compound & system & method & remark & result \\
\hline
gaseous NbI3 & name: niobium triiodide & PBE0-D3(BJ)//ωB97X-D3(BJ) & not checked against measurements; probably a little low, as the bonds to iodine come out too short & vertical electron affinity EA_v 2.27 eV; vertical photodetachment energy of the anion 2.66 eV \\
gaseous SiBr4 & name: silicon tetrabromide & r2SCAN-D4//ωB97X-D3(BJ) & not checked against measurements & vertical electron affinity EA_v 0.19 eV; adiabatic electron affinity 1.37 eV; vertical photodetachment energy of the anion 2.93 eV \\
gaseous CuI2 & name: copper diiodide & ωB97M-V//ωB97X-D3(BJ) & not checked against measurements; the double hybrid and the other functionals disagree; probably a little low, as the bonds to iodine come out too short & vertical electron affinity EA_v 4.13 eV; vertical photodetachment energy of the anion 4.25 eV \\
gaseous Nb(OEt)2 & name: diethoxoniobium & B2GP-PLYP-D3(BJ)//ωB97X-D3(BJ) & not checked against measurements; spin-contaminated & vertical electron affinity EA_v 0.35 eV; adiabatic electron affinity 0.40 eV; vertical photodetachment energy of the anion 0.42 eV \\
gaseous ZrHCl2 & name: dichlorohydridozirconium & ωB97M-V//ωB97X-D3(BJ) & not checked against measurements; spin-contaminated & vertical electron affinity EA_v 1.08 eV \\
gaseous GaFI & name: fluoroiodogallium & r2SCAN-D4//ωB97X-D3(BJ) & not checked against measurements; probably a little low, as the bonds to iodine come out too short & vertical electron affinity EA_v 2.33 eV; vertical photodetachment energy of the anion 3.27 eV \\
gaseous CBr3I & name: tribromoiodomethane & r2SCAN-D4//ωB97X-D3(BJ) & not checked against measurements & vertical electron affinity EA_v 1.33 eV; adiabatic electron affinity 2.18 eV; vertical photodetachment energy of the anion 2.80 eV \\
gaseous MoI4 & name: molybdenum tetraiodide & CCSD(T)//ωB97X-D3(BJ) & not checked against measurements; probably a little low, as the bonds to iodine come out too short & vertical electron affinity EA_v 2.38 eV; vertical photodetachment energy of the anion 3.25 eV \\
gaseous Ir(NO) & name: nitrosyliridium & PBE0-D3(BJ)//ωB97X-D3(BJ) & not checked against measurements & vertical electron affinity EA_v 1.40 eV; adiabatic electron affinity 1.49 eV; vertical photodetachment energy of the anion 1.79 eV \\
gaseous TaCl4(NC4H8) & name: tetrachloro(pyrrolidino)tantalum & r2SCAN-D4//ωB97X-D3(BJ) & not checked against measurements; an electronic state is unsure & vertical electron affinity EA_v 1.46 eV \\
gaseous FeCl(CO) & name: carbonylchloroiron & ωB97M-V//ωB97X-D3(BJ) & not checked against measurements; spin-contaminated & vertical electron affinity EA_v 1.23 eV; adiabatic electron affinity 1.42 eV; vertical photodetachment energy of the anion 1.65 eV \\
gaseous Hf(MeCp) & name: (methylcyclopentadienyl)hafnium & ωB97M-V//ωB97X-D3(BJ) & not checked against measurements & vertical electron affinity EA_v 0.11 eV \\
gaseous AsH2I & name: iodoarsine & B2GP-PLYP-D3(BJ)//ωB97X-D3(BJ) & not checked against measurements; probably a little low, as the bonds to iodine come out too short & vertical electron affinity EA_v 0.20 eV; vertical photodetachment energy of the anion 2.16 eV \\
gaseous TaCl & name: tantalum monochloride & r2SCAN-D4//ωB97X-D3(BJ) & not checked against measurements; a ground state's spin is unsure & vertical electron affinity EA_v 1.22 eV; adiabatic electron affinity 1.26 eV \\
gaseous CoH(chd) & name: (1,3-cyclohexadiene)hydridocobalt & B2GP-PLYP-D3(BJ)//ωB97X-D3(BJ) & not checked against measurements; spin-contaminated; an electronic state is unsure & vertical electron affinity EA_v -0.27 eV \\
gaseous GeBrI3 & name: bromotriiodogermane & B2GP-PLYP-D3(BJ)//ωB97X-D3(BJ) & not checked against measurements; probably a little low, as the bonds to iodine come out too short & vertical electron affinity EA_v 1.63 eV; vertical photodetachment energy of the anion 2.96 eV \\
gaseous BH & name: boron monohydride & PBE0-D3(BJ)//ωB97X-D3(BJ) & not checked against measurements & vertical electron affinity EA_v 0.37 eV \\
gaseous CFClBrI & name: bromochlorofluoroiodomethane & ωB97M-V//ωB97X-D3(BJ) & not checked against measurements & vertical electron affinity EA_v 0.52 eV; adiabatic electron affinity 1.62 eV; vertical photodetachment energy of the anion 2.80 eV \\